First-principles data

Within r2SCAN, Ti7NbN8 (No. 225) is found to have an imaginary part of the interband dielectric function at 3 eV of 1.8 and an imaginary part of the interband dielectric function at 5 eV of 5.6. VRh4Zn2Ge (No. 123) was studied in r2SCAN, where its first-neighbor distance r(Rh–Ge) equals 2.58 Å, its first-neighbor distance r(Rh–Zn) equals 2.58 Å and its first-neighbor distance r(V–Rh) equals 2.61 Å. V4GaGeC2 (No. 187) was studied in r2SCAN, where its formation energy equals -0.56 eV per atom. RbUCl5 (C2/c) was studied in r²SCAN+U, where its first-neighbor distance r(U–Cl) equals 2.57 Å and its first-neighbor distance r(Rb–Cl) equals 3.31 Å. Sr6ZnRu2O12 (C2/m) was studied in r2SCAN, where its mean atomic spin moment of ruthenium including its induced spin density equals 2.76 μB. Within r2SCAN, Co3Pt (No. 25) is found to have a net spin moment of 1.51 μB/atom. Within r2SCAN, garnet-type Sr3Sc2Ge3O12 is found to have a Sc quadrupolar coupling magnitude of 13.0 MHz, a highest ν_NQR(Sc) of 2.78 MHz, a zz component of the Ge electric-field-gradient tensor in its principal axis system of -3.57 ×10²¹ V/m², an asymmetry parameter of the electric field gradient at Ge of 0.00, a Ge quadrupolar coupling magnitude of 16.9 MHz and a highest ν_NQR(Ge) of 2.82 MHz. Within r2SCAN, Sc4GaC2S (No. 187) is found to have a G of 70.7 GPa, a Young's modulus of 174 GPa, a Poisson's ratio of 0.23, a volumetric mass density of 3.86 g/cc, a bulk modulus under hydrostatic loading of 107 GPa and a universal anisotropy of 0.22. C26H30N2NiO4P2S4 (No. 2) was studied in r²SCAN+rVV10, where its net spin moment equals 0.03 μB/atom. RhPtZn6 (No. 25) was studied in r2SCAN (remark: metallic, and in good metals electrons carry most of the heat), where its K/μ equals 3.10, its longitudinal sound velocity equals 4.42 km s⁻¹, its transverse sound velocity equals 2.10 km s⁻¹, its mean sound velocity vm equals 2.36 km s⁻¹, its Debye temperature equals 293 K and its theoretical minimum κL equals 0.83 W m-1 K-1. Within r2SCAN, HfZr2C3 (No. 12) is found to have a formation energy of -1.03 eV per atom. CsKAuF6 (No. 8) was studied in r2SCAN, where its me* along a equals 6.1 m₀ and its effective electron mass in the b direction equals 11 m₀. Within r2SCAN, Sc10Si3As3 (No. 189) is found to have an orbital-resolved DOS at EF for Sc 3d (eV⁻¹ per Sc atom) of 0.89, an orbital-resolved DOS at EF for Si 3p (eV⁻¹ per Si atom) of 0.064, an orbital-resolved DOS at EF for As 4s (eV⁻¹ per As atom) of 0.005 and an orbital-resolved DOS at EF for As 4p (eV⁻¹ per As atom) of 0.043. Na4I3Br (P2/c) was studied in r²SCAN+rVV10, where its mean Bader charge on sodium atoms equals 0.87 e, its mean Bader charge on iodine atoms equals -0.86 e and its mean Bader charge on bromine atoms equals -0.89 e. Within r2SCAN, LaGaSi (I41md) is found to have a ρλ along the worst axis of 47.4 ×10⁻¹⁶ Ω m². The 119Sn Mössbauer spectrum of Mg6Sn2N (Fm-3m) was studied in r2SCAN, where its Sn isomer shift δ (vs. CaSnO3 or SnO2) equals 1.94 mm/s and its nuclear quadrupole splitting of Sn equals 0.00 mm/s. Within r2SCAN, Hf3N4 (R-3m) is found to have a C11 of 414 GPa, a C12 of 206 GPa, a C13 of 133 GPa, a C33 of 301 GPa, a C44 of 104 GPa and a C14 of 85.9 GPa. Hf2IrB2 (No. 127) was studied in r2SCAN, where its formation energy equals -0.99 eV per atom. Within r2SCAN, Ni4RuGa5 (No. 123) is found to have a first-neighbor distance r(Ni–Ga) of 2.50 Å and a first-neighbor distance r(Ru–Ga) of 2.56 Å. Within r2SCAN, Y3Ir2 (No. 148) is found to have a mean Bader charge on yttrium atoms of 1.57 e and a mean Bader charge on iridium atoms of -2.35 e. C6H5Cl2NaO4S (No. 14) was studied in r²SCAN+rVV10 shifted to the HSE06 gap, where its index of refraction at 37° to the a-axis for a wavelength of 589 nm equals 1.64, its real part of the refractive index for E ∥ b at 589 nm equals 1.74 and its refractive index n for 589 nm light polarised at 53° to the c axis equals 1.87. MgRhPdAl (No. 216) was studied in r2SCAN, where its average volume per atom equals 14.2 Å³/atom. Within r2SCAN, BaPd2GaAl2 (Cmcm) is found to have a mean Bader charge on barium atoms of 1.15 e, a mean Bader charge on palladium atoms of -1.72 e, a mean Bader charge on gallium atoms of -0.33 e and a mean Bader charge on aluminum atoms of 1.31 e. Within r²SCAN+U, Bi2Cu3O8 (P21/c) is found to have a calculated band gap including spin-orbit coupling of 0.00 eV. Within r2SCAN, Sr6Pd5O15 (No. 5) is found to have a hull distance of 10 meV atom⁻¹, a cohesive energy Ec of 4.63 eV per atom and a volumetric mass density of 5.99 g/cc. Within r²SCAN+rVV10, CsAuBr4 (No. 15) is found to have an average volume per atom of 35.1 Å³/atom. Within r²SCAN+rVV10, Na2AgPaTe4 (No. 10) is found to have a formation energy of -0.84 eV per atom. Within r2SCAN, CrMn3Ga2C2 (No. 156) is found to have a Fermi-level density of states of 0.33 per eV per atom. Mn2IrGe (No. 123) was studied in r2SCAN, where its mean Mn Bader volume equals 10.7 Å3, its mean Ir Bader volume equals 19.9 Å3 and its mean Ge Bader volume equals 15.0 Å3. Within r2SCAN, Sc2ZrSe4 (No. 12) is found to have a bulk modulus B0 of 67 GPa. SrPt3Bi3 (P63/m) was studied in r²SCAN+rVV10, where its first-neighbor distance r(Pt–Bi) equals 2.76 Å and its first-neighbor distance r(Sr–Pt) equals 3.22 Å. Lu6WO12 (R-3) was studied in r2SCAN, where its energy separation between the two highest valence bands equals 0.00 eV.